## tetragonal In₃PdY₄ (P4/mmm)
DFT (r2SCAN) results
formation energy from the elements: -0.68 eV/atom

## rhombohedral Pu₃URb₃S₈ (R3̄m)
r2SCAN+rVV10 results
formation energy from the elements: -1.92 eV/atom

## monoclinic CuRbICl₆ (C2)
r2SCAN+rVV10 results
formation energy from the elements: -0.89 eV/atom

## rhombohedral Ta₃PuRb₂O₁₂ (R3̄m)
DFT (r2SCAN) results
formation energy from the elements: -2.79 eV/atom

## orthorhombic W₂CaB₆ (Immm)
DFT (r2SCAN) results
formation energy from the elements: -0.39 eV/atom

## trigonal SnLiFrF₆ (P312)
DFT (r2SCAN) results
formation energy from the elements: -2.95 eV/atom

## orthorhombic Au₂EuBa (Pmn2₁)
DFT (r2SCAN) results
formation energy from the elements: -0.81 eV/atom

## Pd2Te (Pnma)
DFT (r2SCAN) results
formation energy from the elements: -0.31 eV/atom